DFT results

DFT-r2SCAN gives an In atom (bonded to 5 O; 3.47 Å from the defect) at an O vacancy (charge 0; the missing O was bonded to 2 Ga and 1 Zn; nearest metals Ga at 1.5 Å, Ga at 1.7 Å, Zn at 2.1 Å, Ga at 3.2 Å and In at 3.5 Å) in amorphous InGaZnO_x (In/Ga/Zn molar ratio 10/1/1) (remark: not checked against measurements; a learned potential made the glass; it may ionize in a larger cell; with the core hole its sign may differ) an In 1s BE shift (initial state only) vs. mean In BE of the defect-free film of 0.06 eV and an initial-state indium 1s core-electron binding energy minus that of the same atom without the defect of 0.01 eV. PBEsol on HSE06 geometries predicts that an O vacancy (charge +2; 1.9 Å into the amorphous Al2O3 from the interface; nearest its centre are O at 1.4 Å, Al at 1.7 Å and O at 1.7 Å) in a stack of amorphous Al₂O₃ on (2̄01) β-Ga₂O₃ (remark: atoms' shifts narrowly missed their lab check; one small model of the interface; the glass has partly ordered) has an initial-state O 1s BE with the defect minus that without it, for one atom 2.5 Å from the defect center of 0.35 eV, an initial-state O 1s BE with the defect minus that without it, for one atom 2.9 Å from the defect center of 0.49 eV, an initial-state O 1s BE with the defect minus that without it, for one atom 3.1 Å from the defect center of 1.25 eV, a defect-induced O 1s BE shift without final-state effects (one atom 3.2 Å from the defect center, lower signed value of the 2 site types there) of 0.47 eV, a defect-induced O 1s core-level binding energy shift (initial-state approximation, single atom at 3.2 Å from the defect centre, higher-valued of 2 groups there) of 0.55 eV and a defect-induced Al 2p BE shift without final-state effects (one atom 3.2 Å from the defect center, lower signed value of the 2 site types there) of 0.64 eV. B3LYP-D4/C-PCM gives the second transition state in the aqueous cleavage of the Si-O bond of Si(OSiH3)(OH)2-OSiH3 (a cluster model of SiO2) by acid hydrolysis with H3O⁺ (4 further explicit waters, etchant at 1 mol/L, associative path; at this point: H transfer) a silicon–oxygen separation along the bond to the leaving group of 1.647 Å and a magnitude of the unstable-mode frequency of 457 cm^-1. LAK ΔSCF on r2SCAN geometries gives a Ti atom (bonded to 3 N at 2.05 to 2.09 Å and 3 O at 2.13 to 2.18 Å; bonded to the added O; in the electrode's outer plane that the polarization points towards) at interstitial O (1.2 Å outside the electrode's outer plane that the polarization points towards) in a stack of orthorhombic Hf₀.₅Zr₀.₅O₂ thin film between (111)-oriented TiN electrodes, with 5.6 additional oxygen atoms per square nanometer (remark: atoms' shifts narrowly missed their lab check; one small model of the interface; the oxide has a head-to-head domain wall; includes a wider rearrangement of the stack; atoms move off their sites) a Ti 2p3/2 BE (vs. E_F, calibrated to one measured line) of 454.73 eV and a Ti 2p BE shift vs. the mean BE inside the defect-free electrode of -0.29 eV. HSE06 on r2SCAN+rVV10 geometries gives tetragonal (P42/nmc) ZrO2 with Pr on 12.5% of the cation sites and compensating vacancies on 3.12% of the O sites (stress-free, one quasi-random Zr28Pr4O62 cell) (remark: the same calculation in r2SCAN+rVV10 missed its lab check; the polar phase is strongly distorted) a total energy relative to the ferroelectric orthorhombic phase (Pca21) of -22.8 meV per formula unit. DFT-r2SCAN gives an ordered alloy with Fe on 1 of 16 Mo sites in Mo (space group Im-3m) (neutral Mo15Fe cell of symmetry Pm-3m, in tension along [100], other stresses relaxed) a lateral strain normal to both the tensile axis and [010] at 1% elongation of -0.3 %, a lateral strain normal to both the tensile axis and [010] at 2.5% elongation of -0.6 %, a lateral strain normal to both the tensile axis and [010] at 5% elongation of -1.3 %, a lateral strain normal to both the tensile axis and [010] at 7.5% elongation of -1.9 %, a lateral strain normal to both the tensile axis and [010] at 10% elongation of -2.6 % and a lateral strain normal to both the tensile axis and [010] at 11.2% elongation of -3.0 %. r2SCAN+rVV10 predicts that a C atom (in C5H5; bonded to H and 2 C; C-C 1.41 Å) of reacted NiCp2 (split into C5H5Ni (on N) and C5H5 (on Ti)) on TiN(100) (clean surface) (at a coverage of 0.86/nm²) (remark: other products may be lower) has a carbon–hydrogen bond length of 1.08 Å and a z coordinate relative to the highest non-hydrogen atom of the slab without adsorbate of 2.5 Å. r2SCAN+rVV10//rev-vdW-DF2 gives SiH₃SiHSiH₃ adsorbed on the Si-terminated Mo₃Si(110) surface precovered with 8.9 Si atoms/nm² (1.35 nm² surface supercell) (remark: the same calculation in rev-vdW-DF2 missed its lab check on clean surfaces; an adsorbate has partly split) an adsorption energy difference from the bare surface (positive if weaker) of 1.12 eV. r2SCAN ΔSCF on r2SCAN+rVV10 geometries gives a C atom (in C2H5Zn; bonded to 3 H and C) of the adsorbed product of the step O-H* + ZnEt2 → O-ZnEt* + C2H6 on hydroxylated hexagonal (wurtzite) ZnO(101̄0) with terminal OH at 3.0, bridging OH at 3.0 and H₂O at 3.0 per nm² (at a coverage of 0.75/nm²) (remark: its lab check passed, but had no case like this; the product may have lower forms) a binding energy E_b of the carbon 1s level with respect to the vacuum level of the surface without adsorbates (calibrated to one measured line) of 289.40 eV. optB86b-vdW predicts that a bilayer of GaSe-type Ga2SeTe (Se-Ga-Ga-Te from the bottom) on SnSe2 sliding from AbC AccA to AbC BaaB stacking (sites lettered from the bottom, anions in capitals, strained to a common lattice) (remark: not checked against measurements) has a lattice constant of 3.883 Å. r2SCAN+rVV10 with HSE06 band edges predicts that the palladium interstitial (Pdᵢ) in 2H-MoSe₂ (space group P6₃/mmc) (dopant-favourable growth limit, μ_Pd − μ_Pd(elemental) = -0.02 eV) (remark: a lower state may be missing; the defect may not keep this charge in a larger cell; not checked against measurements) has a defect formation energy at the valence band maximum (q = +2) of 1.78 eV and a defect formation energy at the valence band maximum (q = +1) of 1.49 eV. PBE0-D3(BJ)//ωB97X-D3(BJ) predicts that gaseous SbMe2(NiPr2) (name: (diisopropylamido)dimethylantimony) (remark: not checked against measurements; the ion is at best metastable) has an adiabatic IP of 6.82 eV, an adiabatic electron affinity of -0.56 eV and a vertical electron detachment energy of the anion of 0.92 eV. r2SCAN on HSE06 geometries gives C on Si's site next to Mg on Si's site in 4H-SiC (space group P63mc) (4H polytype, charge +1, spin 3/2, on the hexagonal site of Si and the quasi-cubic site of Si, about Cs symmetry, nucleus: Si with 4 C at 1.85 to 1.88 Å, 1.85 Å from the atom with the most spin, mean of 2 alike) (remark: the isotropic part lacks core polarization) an A_iso(²⁹Si) of 17.0 MHz and a ²⁹Si anisotropic hyperfine parameter b (with A∥ = a + 2b) of -0.62 MHz. harmonic transition-state theory on RPBE//rev-vdW-DF2 gives the reaction Ru(CH2CHCHCH2)(PhEt)* → Ru(cyclo[C(CHCH3)CHCHCHCHCH])(CH2CHCHCH2)* + H* on Ru(10-11) (PhEt: ethylbenzene) (remark: a bond is so stretched that an adsorbate may be little more than its pieces) a log10 of the reverse rate constant in s⁻¹ at 300 °C, per site at unit coverages of 2.3. r2SCAN with HSE06 band edges predicts that the argon interstitial (Arᵢ) in cubic O₃Sc₂ (dopant-favourable growth limit, μ_Ar − μ_Ar(elemental) = 0 eV) (remark: a lower state may be missing; not checked against measurements) has a defect formation energy at the valence band maximum (q = +1) of 4.62 eV, a defect formation energy at the valence band maximum (q = 0) of 5.69 eV, a defect formation energy at the valence band maximum (q = -1) of 10.71 eV and an energy of defect formation with the Fermi level at the gap centre of 5.69 eV. r2SCAN+rVV10 predicts that the reaction Zn-O-H* + LaCp3 → Zn-O-La(C5H5)2* + CpH (next cycle's ligand exchange; following O-H* + ZnMe2 → O-ZnMe* + CH4 and then O-ZnMe* + H2O → O-Zn(OH)* + CH4; the grafted Zn is bonded to one O and one OH of the surface) on α-cristobalite SiO₂(101) slab with 4.9 single Si–OH groups per square nanometer of surface (1.63 nm² surface cell) (remark: other bonds change too) has an equilibrium length of the product's newly created La-O bond of 2.54 Å.